Simulation summary

[PBEsol on r2SCAN geometries] tantalum disilicide (space group P6222, #180), manganese atom occupying a tantalum lattice site: magnetic moment of Mn = 0.4 μB